- CuSc5Se8 (#216): r2SCAN Cu root mean square displacement (1D RMSD) at 0 K 0.053 Å, Sc root mean square displacement (1D RMSD) at 0 K 0.049 Å, Se root mean square displacement (1D RMSD) at 0 K 0.044 Å
- pyrochlore iridate Y2Ir2O7: r2SCAN Y root mean square displacement (1D RMSD) at 0 K 0.037 Å, Ir root mean square displacement (1D RMSD) at 0 K 0.024 Å, O root mean square displacement (1D RMSD) at 0 K 0.052 Å
- cubic Sc2O3 (Ia-3): r2SCAN Sc root mean square displacement (1D RMSD) at 0 K 0.039 Å, O root mean square displacement (1D RMSD) at 0 K 0.052 Å
- YbCu4Al8 (#139): r2SCAN Yb root mean square displacement (1D RMSD) at 0 K 0.032 Å, Cu root mean square displacement (1D RMSD) at 0 K 0.044 Å, Al root mean square displacement (1D RMSD) at 0 K 0.051 Å
- Th3Bi4 (#220): r2SCAN+rVV10 Th root mean square displacement (1D RMSD) at 0 K 0.032 Å, Bi root mean square displacement (1D RMSD) at 0 K 0.032 Å
- Ba2SnSe2S2 (#11): r2SCAN+rVV10 Ba root mean square displacement (1D RMSD) at 0 K 0.043 Å, Sn root mean square displacement (1D RMSD) at 0 K 0.039 Å, Se root mean square displacement (1D RMSD) at 0 K 0.053 Å, S root mean square displacement (1D RMSD) at 0 K 0.056 Å
- Rb2NiCl6 (#225): r2SCAN+U+rVV10 Rb root mean square displacement (1D RMSD) at 0 K 0.054 Å, Ni root mean square displacement (1D RMSD) at 0 K 0.043 Å, Cl root mean square displacement (1D RMSD) at 0 K 0.061 Å
- Tb2Cu(SO4)2(TeO3)2 (#2): r2SCAN Tb root mean square displacement (1D RMSD) at 0 K 0.032 Å, Cu root mean square displacement (1D RMSD) at 0 K 0.041 Å, Te root mean square displacement (1D RMSD) at 0 K 0.034 Å, S root mean square displacement (1D RMSD) at 0 K 0.042 Å, O root mean square displacement (1D RMSD) at 0 K 0.061 Å